Simulation summary

- AlH(CH₃)₂Cl* + RhCl₂* → Al(CH₃)₂Cl* + RhHCl₂* step on the (110) surface of RhAl with mixed Al/Rh termination: harmonic transition-state theory on rev-vdW-DF2 (remark: this method missed its lab check on barriers; a bond is so stretched that an adsorbate may be little more than its pieces; close to its periodic image, so may depend on the cell's size; only an estimate, as no saddle converged; further bonds break past the saddle) log10 of the forward rate constant in s⁻¹ at 200 °C, per site at unit coverages 5.5, log10 of the forward rate constant in s⁻¹ at 300 °C, per site at unit coverages 6.9, log10 of the forward rate constant in s⁻¹ at 400 °C, per site at unit coverages 7.8
- splitting of chemisorbed MoF₄ into adsorbed MoF₃ and a fluorine adatom on Si-terminated Mo₅Si₃(110): harmonic transition-state theory on RPBE//rev-vdW-DF2 (remark: the saddle is mainly another motion than the bond's breaking; further bonds break past the saddle) lg(k_fwd/s⁻¹) at 200 °C 10.4, lg(k_fwd/s⁻¹) at 300 °C 10.7, lg(k_fwd/s⁻¹) at 400 °C 11.0, base-10 logarithm of the per-site reverse rate constant in s⁻¹ at 300 °C and unit coverages 3.6
- dissociation of adsorbed CH₃CH₂C into adsorbed CH₃CHC and H on Pt(111): harmonic transition-state theory on optB88-vdW//rev-vdW-DF2 (remark: the same calculation in rev-vdW-DF2 missed its lab check on barriers) lg(k_fwd/s⁻¹) at 200 °C 2.6, lg(k_fwd/s⁻¹) at 300 °C 4.4, lg(k_fwd/s⁻¹) at 400 °C 5.7, base-10 logarithm of the per-site reverse rate constant in s⁻¹ at 300 °C and unit coverages 6.3
- the reaction C2H5* → CH3* + CH2* on Cu(111): harmonic transition-state theory on rev-vdW-DF2 (remark: this method missed its lab check on barriers) lg(k_fwd/s⁻¹) at 200 °C -2.9, lg(k_fwd/s⁻¹) at 300 °C -0.1, lg(k_fwd/s⁻¹) at 400 °C 1.8, base-10 logarithm of the per-site reverse rate constant in s⁻¹ at 300 °C and unit coverages 7.6
- reaction Mo(CH2CHCH2)Cp(CO)2* + O* → Mo(CH2CCH2)Cp(CO)2* + OH* on Mo(111): harmonic transition-state theory on optB88-vdW//rev-vdW-DF2 (remark: the same calculation in rev-vdW-DF2 missed its lab check on barriers) log10 of the forward rate constant in s⁻¹ at 200 °C, per site at unit coverages 3.8, log10 of the forward rate constant in s⁻¹ at 300 °C, per site at unit coverages 5.5, log10 of the forward rate constant in s⁻¹ at 400 °C, per site at unit coverages 6.7, base-10 logarithm of the per-site reverse rate constant in s⁻¹ at 300 °C and unit coverages -2.8
- the reaction cyclo[C(CH2CH3)(SiH)CHCHCHCH]* → cyclo[C(CH2CH3)(Si)CHCHCHCH]* + H* on Ni/Si-terminated NiSi(111): harmonic transition-state theory on RPBE//rev-vdW-DF2 (remark: the surface itself rearranges) lg(k_fwd/s⁻¹) at 200 °C 6.7, lg(k_fwd/s⁻¹) at 300 °C 7.9, lg(k_fwd/s⁻¹) at 400 °C 8.7
- the reaction N2H4* → 2 NH2* on Rh(111) precovered with 6.0 Cl per nm², 1.01 nm² cell: harmonic transition-state theory on optB88-vdW//rev-vdW-DF2 (remark: the same calculation in rev-vdW-DF2 missed its lab check on clean surfaces' barriers; the barrier may be too low, as DFT didn't follow the whole path) lg(k_fwd/s⁻¹) at 200 °C 7.8, lg(k_fwd/s⁻¹) at 300 °C 9.0, lg(k_fwd/s⁻¹) at 400 °C 9.9, base-10 logarithm of the per-site reverse rate constant in s⁻¹ at 300 °C and unit coverages 2.8
- the reaction H2* + Cl* → HCl* + H* on Ir(111) precovered with 5.8 I per nm², 1.03 nm² cell: harmonic transition-state theory on RPBE//rev-vdW-DF2 (remark: an adsorbed state may be short-lived; only a state on top of the layer, and a chemisorbed one may have been missed) log10 of the forward rate constant in s⁻¹ at 200 °C, per site at unit coverages 3.4, log10 of the forward rate constant in s⁻¹ at 300 °C, per site at unit coverages 4.6, log10 of the forward rate constant in s⁻¹ at 400 °C, per site at unit coverages 5.4
- the reaction CH* → C* + H* on Ni-terminated δ-Ni2Si(100) (axes b < a < c): harmonic transition-state theory on r2SCAN+rVV10//rev-vdW-DF2 (remark: the same calculation in rev-vdW-DF2 missed its lab check on barriers) lg(k_fwd/s⁻¹) at 200 °C 3.1, lg(k_fwd/s⁻¹) at 300 °C 5.0, lg(k_fwd/s⁻¹) at 400 °C 6.3, base-10 logarithm of the per-site reverse rate constant in s⁻¹ at 300 °C and unit coverages 8.8
- the reaction Al(CH3CH(CH2)CH3)2(Me-amd)* → Al(CH3CH(CH2)CH3)2* + Me-amd* on Al/Co-terminated CoAl(110), Me-amd: N,N'-dimethylacetamidinate: harmonic transition-state theory on optB88-vdW//rev-vdW-DF2 (remark: the same calculation in rev-vdW-DF2 missed its lab check on barriers; the program warned about an electronic state) lg(k_fwd/s⁻¹) at 200 °C 11.3, lg(k_fwd/s⁻¹) at 300 °C 11.6, lg(k_fwd/s⁻¹) at 400 °C 11.8
- elementary step CCN* → CN* + C* on Al-terminated θ-phase CuAl₂(001): harmonic transition-state theory on rev-vdW-DF2 (remark: this method missed its lab check on barriers; the surface itself rearranges) lg(k_fwd/s⁻¹) at 200 °C -7.2, lg(k_fwd/s⁻¹) at 300 °C -3.7, lg(k_fwd/s⁻¹) at 400 °C -1.2
- the reaction Pt(CH2CHCH2)2* → Pt(CH2CHCH2)(CH2CHCH)* + H* on Si-terminated PtSi(011) (axes b < a < c): harmonic transition-state theory on RPBE//rev-vdW-DF2 (remark: the barrier may be too low, as DFT didn't follow the whole path) lg(k_fwd/s⁻¹) at 200 °C 3.9, lg(k_fwd/s⁻¹) at 300 °C 5.4, lg(k_fwd/s⁻¹) at 400 °C 6.4, base-10 logarithm of the per-site reverse rate constant in s⁻¹ at 300 °C and unit coverages 3.6, log10 γ at 300 °C, γ = reaction probability per gas-surface collision 0.0
- RuH₂(PF₃)(a) → RuH(PF₃)(a) + H(a) on the (110) face of CsCl-prototype RuSi terminated by both Ru and Si: harmonic transition-state theory on rev-vdW-DF2 (remark: this method missed its lab check on barriers) lg(k_fwd/s⁻¹) at 200 °C 8.1, lg(k_fwd/s⁻¹) at 300 °C 9.0, lg(k_fwd/s⁻¹) at 400 °C 9.6, base-10 logarithm of the per-site reverse rate constant in s⁻¹ at 300 °C and unit coverages 10.3
- N(CH₃)₂ group transfer from adsorbed Al(N(CH₃)₂)F₂ to the Al-terminated Al₃Ti(110) surface leaving adsorbed AlF₂: harmonic transition-state theory on r2SCAN+rVV10//rev-vdW-DF2 (remark: the same calculation in rev-vdW-DF2 missed its lab check on barriers) lg(k_fwd/s⁻¹) at 200 °C 2.5, lg(k_fwd/s⁻¹) at 300 °C 4.4, lg(k_fwd/s⁻¹) at 400 °C 5.7, base-10 logarithm of the per-site reverse rate constant in s⁻¹ at 300 °C and unit coverages 7.8, log10 γ at 300 °C, γ = reaction probability per gas-surface collision 0.0
- splitting of chemisorbed CH₃C(CH₂)C(CH₂)CH₂ into adsorbed CH₂C(CH₂)C(CH₂)CH₂ and a hydrogen adatom on Al-terminated RuAl(100): harmonic transition-state theory on r2SCAN+rVV10//rev-vdW-DF2 (remark: the same calculation in rev-vdW-DF2 missed its lab check on barriers; the barrier may be too low, as DFT didn't follow the whole path) lg(k_fwd/s⁻¹) at 200 °C 2.5, lg(k_fwd/s⁻¹) at 300 °C 4.4, lg(k_fwd/s⁻¹) at 400 °C 5.6, base-10 logarithm of the per-site reverse rate constant in s⁻¹ at 300 °C and unit coverages 2.8
- reaction C6H6* → cyclo[CCHCHCHCHCH]* + H* on Al-terminated γ-TiAl(110): harmonic transition-state theory on RPBE//rev-vdW-DF2 (remark: the reactant is unbound in this method, so this means little) lg(k_fwd/s⁻¹) at 200 °C -0.7, lg(k_fwd/s⁻¹) at 300 °C 1.6, lg(k_fwd/s⁻¹) at 400 °C 3.2
- dissociation of adsorbed AlHBr₂ into adsorbed AlBr₂ and H on W(110): harmonic transition-state theory on r2SCAN+rVV10//rev-vdW-DF2 (remark: the same calculation in rev-vdW-DF2 missed its lab check on barriers) lg(k_fwd/s⁻¹) at 200 °C 11.8, lg(k_fwd/s⁻¹) at 300 °C 12.1, lg(k_fwd/s⁻¹) at 400 °C 12.3, log10 γ at 300 °C, γ = reaction probability per gas-surface collision 0.0
- splitting of chemisorbed SiBr₂I into adsorbed SiBrI and a bromine adatom on Si-terminated MoSi₂(112) with the tetragonal structure: harmonic transition-state theory on optB88-vdW//rev-vdW-DF2 (remark: the same calculation in rev-vdW-DF2 missed its lab check on barriers; the saddle has no imaginary mode on a rigid slab) lg(k_fwd/s⁻¹) at 200 °C 10.7, lg(k_fwd/s⁻¹) at 300 °C 11.0, lg(k_fwd/s⁻¹) at 400 °C 11.2, base-10 logarithm of the per-site reverse rate constant in s⁻¹ at 300 °C and unit coverages 7.5
- SiH₃SiH* dissociation to SiH₃* + SiH* on CoSi₂(111)-Si: harmonic transition-state theory on r2SCAN+rVV10//rev-vdW-DF2 (remark: the same calculation in rev-vdW-DF2 missed its lab check on barriers; an earlier saddle may be higher) lg(k_fwd/s⁻¹) at 200 °C 9.6, lg(k_fwd/s⁻¹) at 300 °C 10.0, lg(k_fwd/s⁻¹) at 400 °C 10.3, base-10 logarithm of the per-site reverse rate constant in s⁻¹ at 300 °C and unit coverages 2.6
- CH₃C(CH)O(ads) → CH₃CO(ads) + CH(ads) on Ru(0001): harmonic transition-state theory on rev-vdW-DF2 (remark: this method missed its lab check on barriers) lg(k_fwd/s⁻¹) at 200 °C 8.1, lg(k_fwd/s⁻¹) at 300 °C 8.8, lg(k_fwd/s⁻¹) at 400 °C 9.3, base-10 logarithm of the per-site reverse rate constant in s⁻¹ at 300 °C and unit coverages 5.7
- reaction AlH3(N(CH3)3)* → AlH3* + N(CH3)3* on Al/Sc-terminated Al3Sc(111) precovered with 16.4 Al per nm², surface cell area 1.16 nm²: harmonic transition-state theory on RPBE//rev-vdW-DF2 (remark: the surface itself rearranges; the layer rearranges into a lower form than its reference; only an estimate, as no saddle converged; may be too fast, as any rise to the separated fragments isn't counted) lg(k_fwd/s⁻¹) at 200 °C 8.4, lg(k_fwd/s⁻¹) at 300 °C 9.3, lg(k_fwd/s⁻¹) at 400 °C 9.9, log10 γ at 300 °C, γ = reaction probability per gas-surface collision -4.2
- splitting of chemisorbed SiClF into adsorbed SiCl and a fluorine adatom on Si-terminated NiSi₂(111): harmonic transition-state theory on optB88-vdW//rev-vdW-DF2 (remark: the same calculation in rev-vdW-DF2 missed its lab check on barriers) lg(k_fwd/s⁻¹) at 200 °C 5.5, lg(k_fwd/s⁻¹) at 300 °C 6.8, lg(k_fwd/s⁻¹) at 400 °C 7.6, base-10 logarithm of the per-site reverse rate constant in s⁻¹ at 300 °C and unit coverages 5.1
- transfer of one N(CH₃)₂ group from adsorbed Mo(N(CH₃)₂)3 to the Si-terminated Mo₃Si(110) surface to leave adsorbed Mo(N(CH₃)₂)2: harmonic transition-state theory on r2SCAN+rVV10//rev-vdW-DF2 (remark: the same calculation in rev-vdW-DF2 missed its lab check on barriers) lg(k_fwd/s⁻¹) at 200 °C 9.8, lg(k_fwd/s⁻¹) at 300 °C 10.5, lg(k_fwd/s⁻¹) at 400 °C 10.9, base-10 logarithm of the per-site reverse rate constant in s⁻¹ at 300 °C and unit coverages 5.7
- Ti(CH₃CH(CH₃)O)(NH)(ad) → Ti(NH)(ad) + CH₃CH(CH₃)O(ad) on TiN(100) (N/Ti termination): harmonic transition-state theory on RPBE//rev-vdW-DF2 lg(k_fwd/s⁻¹) at 200 °C -11.1, lg(k_fwd/s⁻¹) at 300 °C -6.9, lg(k_fwd/s⁻¹) at 400 °C -4.0, base-10 logarithm of the per-site reverse rate constant in s⁻¹ at 300 °C and unit coverages 4.8